DFT results

At the r2SCAN+rVV10 level, Cs2ThBr4F2 (space group #12) shows a distance to the next valence band of 0.15 eV.
At the DFT (r2SCAN) level, lanthanum cobalt rhodium germanide (LaCoRhGe2) (space group #119) shows an elastic constant (C11) of 195 GPa, an elastic constant (C12) of 68.4 GPa, an elastic constant (C13) of 82.5 GPa, an elastic constant (C33) of 154 GPa, an elastic constant (C44) of 68.9 GPa and an elastic constant (C66) of 47.2 GPa.
At the r2SCAN+rVV10 level, cesium scandium selenide (Cs3ScSe3) (space group #12) shows a volume of 40.9 Å³/atom.
At the r2SCAN+rVV10 level, C12H24CoN18O10 (space group #2) shows an energy above hull of 145 meV/atom, a cohesive energy of 4.56 eV/atom and a density of 1.71 g/cm³.
At the DFT (r2SCAN) level, Nb2C (space group Pnma) shows an interband ε2 (3 eV) of 17 and an interband ε2 (5 eV) of 12.
According to DFT (r2SCAN), cerium osmium phosphide (CeOsP2) (space group #166) has a mean Bader charge (Ce) of 1.58 e, a mean Bader charge (Os) of -0.10 e and a mean Bader charge (P) of -0.74 e.
According to DFT (r2SCAN), sodium vanadium fluoride (NaVF6) (space group #12) has a mean Bader charge (Na) of 0.92 e, a mean Bader charge (V) of 2.65 e and a mean Bader charge (F) of -0.60 e.
According to hybrid DFT (HSE06), lithium calcium neptunium chloride (Li2CaNpCl8) (space group #2) has a theoretical band gap of 3.51 eV.
As measured, Ni3Bi2S2 (parkerite, Pmc21) has a density of 8.4 g/cm³. At the DFT (r2SCAN) level, parkerite (Ni3Bi2S2) shows a shear modulus of 19.8 GPa, a Young's modulus of 54.0 GPa, a Poisson ratio of 0.37, a density of 8.48 g/cm³, a hydrostatic bulk modulus of 66.7 GPa and a universal anisotropy index of 0.87.
According to DFT (r2SCAN), intermetallic RhPd5Zn6 (space group #65) has an absorption of a small sphere in water (400 to 700 nm) of 22 μm²/μm³ and an absorption of a small sphere in water (700 to 1350 nm) of 6.2 μm²/μm³.
At the r2SCAN+rVV10 level, cesium cadmium indium chloride (CsCdInCl6) (space group #149) shows an energy above hull of 31 meV/atom, a cohesive energy of 3.07 eV/atom and a density of 3.20 g/cm³.
According to r2SCAN+U, ZrV3O9 (space group Cc) has an elastic constant (C11) of 55.2 GPa, an elastic constant (C12) of 20.9 GPa, an elastic constant (C13) of 10.4 GPa, an elastic constant (C22) of 77.7 GPa, an elastic constant (C23) of 33.2 GPa and an elastic constant (C33) of 65.0 GPa.